Calculated properties

monoclinic HfO2 in P21/c, tin substitutional on hafnium, in its lowest form at each charge / DFT-HSE06 (remark: not checked against measurements) / change in formation energy at a hydrostatic volume change of -1.5% (charge 0) 1 meV / change in formation energy at a hydrostatic volume change of +1.5% (charge 0) -4 meV / change in formation energy at -2% biaxial strain in the (001) plane (charge 0) -81 meV / change in formation energy at +2% biaxial strain in the (001) plane (charge 0) 48 meV / change in formation energy at -1% strain under uniaxial stress along [100] (charge 0) -2 meV / change in formation energy at +1% strain under uniaxial stress along [100] (charge 0) 2 meV
diamond cubic Si in Fd-3m, oxygen–oxygen complex (O_i–O_i), in its lowest form at each charge / DFT-HSE06 / change in formation energy at a hydrostatic volume change of -1.5% (charge 0) 184 meV / change in formation energy at a hydrostatic volume change of +1.5% (charge 0) -183 meV / change in formation energy at -2% biaxial strain in the (001) plane in the most favourable orientation (charge 0) 300 meV / change in formation energy at +2% biaxial strain in the (001) plane in the most favourable orientation (charge 0) -312 meV / change in formation energy at -1% strain under uniaxial stress along [110] in the most favourable orientation (charge 0) -8 meV / change in formation energy at +1% strain under uniaxial stress along [110] in the most favourable orientation (charge 0) -151 meV